According to DFT-r2SCAN, an intermetallic AgY(110) slab (Pm-3m, #221) (film thickness 10.1 Å) has a surface energy per unit area of 1.08 J m-2.
At the DFT-PBEsol level, an ordered InP0.5As0.5(11-20) slab (R3m, #160) (film thickness 10.6 Å) shows a surface energy per unit area of 0.60 J m-2.
At the vdW-DF-cx level, the (010) facet of sodium selenate (Na2SeO4) (Fddd, #70) (film thickness 5.2 Å) (remark: doubtful: it includes the strain energy of another functional's geometry) shows a surface energy per unit area of 0.43 J m-2.
According to DFT-r2SCAN, the (11-20) facet of cesium monoxide (Cs2O) (R-3m, #166) (film thickness 6.4 Å) (remark: doubtful: it includes the strain energy of another functional's geometry) has a surface energy per unit area of 0.22 J m-2.